rhombohedral scandium vanadium oxide (Sc3VO6) (space group R3) by WC -> electronic density of states near the Fermi level (within about 0.2 eV) 0.600 states/eV per atom, near-EF spin polarization 100 %, maximum local spin moment 1.741 Bohr magnetons
rhombohedral intermetallic SrPtCuZn (space group R3m) by WC -> electronic density of states near the Fermi level (within about 0.2 eV) 0.362 states/eV per atom, ⟨vF⟩ 6.190 10⁵ m/s
tetragonal Al3N2As (space group I-4m2), biaxially strained by +0.75% in the (001) plane by DFT (PBEsol) -> electronic density of states near the Fermi level (within about 0.2 eV) 0.080 states/eV per atom, E_strained − E_unstrained 0.160 meV/atom, mean in-plane normal stress in the tension-positive convention 0.437 GPa
hexagonal tungsten nitride (W2N3) (space group P63/mmc), uniaxial strain ∥ [0001]: +2.4% by HSE06+D3(BJ) -> electronic density of states near the Fermi level (within about 0.2 eV) 0.275 states/eV per atom, E_strained − E_unstrained 2.621 meV/atom, σ_uniaxial (tensile > 0) 2.794 GPa
tetragonal calcium cobalt nickel silicide (CaCoNiSi2) (space group I-4m2), same cell size and shape as CaCoNiGe2 by DFT (LDA) -> electronic density of states near the Fermi level (within about 0.2 eV) 0.765 states/eV per atom, maximum local spin moment 0.000 Bohr magnetons
orthorhombic Mn2SeTe (space group Pmmn), biaxially strained by +2% in the (001) plane by DFT (PBEsol) (remark: not the ground state) -> electronic density of states near the Fermi level (within about 0.2 eV) 0.647 states/eV per atom, near-EF spin polarization -27.38 %, maximum local spin moment 3.884 Bohr magnetons, E_strained − E_unstrained 4.628 meV/atom, mean in-plane normal stress in the tension-positive convention 2.089 GPa
orthorhombic intermetallic NbNi5Pd3 (space group Imm2), same cell size and shape as NbPd3Au5 by DFT (r2SCAN) (remark: doubtful: the average over energy may be far from the value at the Fermi level itself, and can even change the other way) -> electronic density of states near the Fermi level (within about 0.2 eV) 0.926 states/eV per atom
CoCu5Pd3 (space group Imm2) by TASK -> electronic density of states near the Fermi level (within about 0.2 eV) 0.503 states/eV per atom, near-EF spin polarization -43.31 %, maximum local spin moment 2.178 Bohr magnetons
NbCr5 (space group Cmmm) by revTPSS -> electronic density of states near the Fermi level (within about 0.2 eV) 0.635 states/eV per atom
tetragonal intermetallic NbW7 (space group P4/mmm) by DFT (r2SCAN) -> electronic density of states near the Fermi level (within about 0.2 eV) 0.341 states/eV per atom
cubic intermetallic V3Pd (space group Pm-3m) by DFT (r2SCAN) -> electronic density of states near the Fermi level (within about 0.2 eV) 1.604 states/eV per atom, ⟨vF⟩ 2.749 10⁵ m/s
tetragonal titanium platinum phosphide (TiPt5P) (space group P4/mmm) by MS2 -> electronic density of states near the Fermi level (within about 0.2 eV) 0.567 states/eV per atom
monoclinic In3Au2Sb3P2 (space group C2/m) by MGGAC -> electronic density of states near the Fermi level (within about 0.2 eV) 0.401 states/eV per atom
tetragonal intermetallic ZrFe2In5 (space group I4/mmm) by DFT (PBEsol) -> electronic density of states near the Fermi level (within about 0.2 eV) 0.937 states/eV per atom, near-EF spin polarization -71.74 %, maximum local spin moment 2.232 Bohr magnetons
monoclinic intermetallic Y3Co2Sn3 (space group C2/m), biaxially strained by -2.25% in the (001) plane by DFT (PBEsol) -> electronic density of states near the Fermi level (within about 0.2 eV) 0.673 states/eV per atom, E_strained − E_unstrained 13.08 meV/atom, mean in-plane normal stress in the tension-positive convention -4.357 GPa
tetragonal intermetallic MnAuPd (space group I4mm) by DFT (LDA) (remark: not the ground state) -> electronic density of states near the Fermi level (within about 0.2 eV) 0.534 states/eV per atom, ⟨vF⟩ 4.742 10⁵ m/s, near-EF spin polarization -36.93 %, maximum local spin moment 3.507 Bohr magnetons
monoclinic NiNb2S4Se2 (space group C2/m), strained +1.2% in shear between [001] and [010] by DFT (LDA) -> electronic density of states near the Fermi level (within about 0.2 eV) 0.195 states/eV per atom
monoclinic intermetallic Y4Ni4Ga (space group C2/m) by DFT (r2SCAN) -> electronic density of states near the Fermi level (within about 0.2 eV) 0.759 states/eV per atom, isotropic shear modulus μ (Hill approximation) 23.62 GPa, modulus of elasticity (Hill average) 65.15 GPa, Voigt-Reuss-Hill Poisson ratio ν_VRH 0.379, vL (polycrystal) 4.370 km s⁻¹, transverse acoustic velocity vT in polycrystalline form 1.929 km s⁻¹
cubic intermetallic Sc3FeSn (space group Pm-3m) by BLYP -> electronic density of states near the Fermi level (within about 0.2 eV) 0.828 states/eV per atom
hexagonal intermetallic MgAu2Ga (space group P63/mmc) by DFT (LDA) -> electronic density of states near the Fermi level (within about 0.2 eV) 0.223 states/eV per atom
MnCoBi3 (space group Cmmm), +5.4% shear strain between [001] and [010] by SOGGA11 -> electronic density of states near the Fermi level (within about 0.2 eV) 0.649 states/eV per atom, near-EF spin polarization -11.61 %, maximum local spin moment 3.664 Bohr magnetons
hexagonal Zr3Ru3GeSi2 (space group P-62m) by r2SCAN+SOC -> electronic density of states near the Fermi level (within about 0.2 eV) 0.448 states/eV per atom
hexagonal intermetallic ScAgNiGa (space group P-6m2) by hybrid DFT (HSE06) -> electronic density of states near the Fermi level (within about 0.2 eV) 0.356 states/eV per atom
rhombohedral intermetallic Cu6Pb (space group R-3m) by LDA (VWN) -> electronic density of states near the Fermi level (within about 0.2 eV) 0.307 states/eV per atom
Cu2GeS3 (space group Imm2), +1.5% biaxial strain in the (100) plane by DFT (r2SCAN) -> electronic density of states near the Fermi level (within about 0.2 eV) 0.045 states/eV per atom, E_strained − E_unstrained 3.266 meV/atom, mean in-plane normal stress in the tension-positive convention 2.121 GPa
tetragonal BaRuPF (space group P4/nmm), uniaxial strain ∥ [100]: +2% by WC -> electronic density of states near the Fermi level (within about 0.2 eV) 0.320 states/eV per atom
tetragonal intermetallic IrRu8 (space group I4/mmm) by GAM -> electronic density of states near the Fermi level (within about 0.2 eV) 1.137 states/eV per atom
tetragonal TaAsSe (space group P4/nmm), same cell size and shape as UAsSe by DFT (r2SCAN) -> electronic density of states near the Fermi level (within about 0.2 eV) 0.739 states/eV per atom
rhombohedral Zr6CBi (space group R-3) by hybrid DFT (HSE06) -> electronic density of states near the Fermi level (within about 0.2 eV) 0.319 states/eV per atom, isotropic shear modulus μ (Hill approximation) 61.85 GPa, modulus of elasticity (Hill average) 156.9 GPa, elastic constant C11 197.2 GPa, elastic constant C12 65.97 GPa, elastic constant C13 73.42 GPa
h-ZrRuP, biaxially strained by +0.5% in the (11-20) plane by LAK (remark: doubtful: the average over energy may be far from the value at the Fermi level itself, and can even change the other way) -> electronic density of states near the Fermi level (within about 0.2 eV) 0.591 states/eV per atom
trigonal AlGeSb (space group P-3m1) by rev-vdW-DF2 -> electronic density of states near the Fermi level (within about 0.2 eV) 0.078 states/eV per atom
orthorhombic intermetallic VIrRhCo (space group Pmmm), at p = 4 GPa by v2-sregTM -> electronic density of states near the Fermi level (within about 0.2 eV) 0.546 states/eV per atom, ⟨vF⟩ 4.340 10⁵ m/s